Computed values

Au₂K₂ICl₃ [Cm] by DFT-r2SCAN → bulk modulus B0 8 GPa
Zn₂CdTe₃ [Cc] by DFT-PBEsol (remark: doubtful) → εs 11.7
GaBP₂ [P3m1], -1.5% biaxial strain in the (0001) plane by PET-OMAD-S+D3(BJ) (machine-learned potential) (remark: without LO-TO splitting) → highest optical phonon frequency at Γ 738 1/cm
YPt2Al [P63/mmc] by WC → density of states within about 0.2 eV of the Fermi energy 0.503 states/eV per atom
V₃WC₄ [Amm2], on the lattice of WSi3C4 by PET-OMAD-S (machine-learned potential) → wavenumber of the lowest-lying optical phonon at the Brillouin zone centre (negative if imaginary) 77.92 1/cm
Bi₂Ca₂RbCs [P4mm] by DFT-r2SCAN → volume 44.4 A^3/atom
Ir₂Hf₂Ca [Fmmm] by DFT-HSE06 → volume 22.0 A^3/atom
InZnScLu [I4/mmm], +3% biaxial strain in the (110) plane, other dimensions held by DFT-PBEsol (remark: without LO-TO splitting) → highest optical phonon frequency at Γ 189 1/cm